{"formula": "amorphous InGaZnO4 (cooled at 270 K/ps)", "case": "O atom (bonded to 1 Ga and 3 Zn; 3.99 Å from the defect) at an O vacancy holding one H (charge -1; as H on metal; the missing O was bonded to 1 In, 1 Ga and 2 Zn; nearest metals Ga at 1.9 Å, Zn at 2.1 Å, In at 2.3 Å, Ga at 2.4 Å and Zn at 2.5 Å)", "xc": "HSE06 on r²SCAN geometries", "remark": "such values missed their lab check; a learned potential made the glass; metals trap two of the electrons, and in HSE06 such forms are almost never as stable as charge +1", "¹⁷O NMR quadrupolar coupling parameter C_Q [MHz]": 3.09}
{"formula": "a-InZnO (In:Zn = 1:3)", "case": "O atom (bonded to 2 In and 2 Zn at 1.95 to 2.25 Å), no defects, quench #1", "xc": "r²SCAN with semicore states", "remark": "such values missed their lab check; a learned potential made the glass", "¹⁷O NMR quadrupolar coupling parameter C_Q [MHz]": 3.73}
{"formula": "amorphous Ga2O3", "case": "O atom (bonded to 3 Ga; 3.84 Å from the defect) at interstitial H (charge -1; as a hydroxyl; nearest metals Ga at 2.4 Å, Ga at 2.4 Å, Ga at 2.8 Å, Ga at 3.2 Å and Ga at 3.4 Å)", "xc": "r2SCAN", "remark": "such values missed their lab check; a learned potential made the glass; metals trap two of the electrons, and in HSE06 such forms are almost never as stable as charge +1; includes a lasting rearrangement of the glass", "¹⁷O NMR quadrupolar coupling parameter C_Q [MHz]": 4.76, "quadrupole asymmetry parameter η": 0.41}
{"formula": "amorphous mixed oxide of indium, gallium and zinc in the atomic proportions 1:1:2", "case": "O atom (bonded to 1 In and 2 Ga; 2.92 Å from the defect) at an O vacancy (charge 0; the missing O was bonded to 1 Ga and 2 Zn; nearest metals Ga at 1.5 Å, Zn at 1.6 Å, Zn at 2.0 Å, Zn at 3.5 Å and Zn at 3.6 Å)", "xc": "r2SCAN", "remark": "such values missed their lab check; a learned potential made the glass", "¹⁷O NMR quadrupolar coupling parameter C_Q [MHz]": 6.06, "quadrupole asymmetry parameter η": 0.42}
{"formula": "a-InGaO (In:Ga = 2:1)", "case": "O atom (bonded to 3 In and 1 Ga; 3.23 Å from the defect) at an O vacancy (charge 0; the missing O was bonded to 1 In and 2 Ga; nearest metals Ga at 2.0 Å, In at 2.1 Å, Ga at 2.3 Å, In at 2.4 Å and In at 3.2 Å)", "xc": "HSE06 on r²SCAN geometries", "remark": "such values missed their lab check; a learned potential made the glass", "¹⁷O NMR quadrupolar coupling parameter C_Q [MHz]": -2.23}